- α-cristobalite SiO2(101) with 4.9 single silanols per nm², reaction Ta-O-H* + InMe3 → Ta-O-InMe2* + CH4 (next cycle's ligand exchange; following O-H* + TaCl5 → O-TaCl4* + HCl and then O-TaCl4* + H2O → O-TaCl3(OH)* + HCl and then O-TaCl3(OH)* + H2O → O-TaCl2(OH)2* + HCl and then O-TaCl2(OH)2* + H2O → O-TaCl(OH)3* + HCl and then O-TaCl(OH)3* + H2O → O-Ta(OH)4* + HCl; the grafted Ta is bonded to one O and one OH of the surface), 1.63 nm² cell: r2SCAN+rVV10 zero-point correction to the activation barrier (from the adsorbed state) -0.06 eV, zero-point correction to the transition-state energy (relative to the separated reactants) -0.01 eV, zero-point correction to the adsorption energy before reaction 0.05 eV, zero-point correction to the reaction energy (from the separated reactants to the separated products) 0.07 eV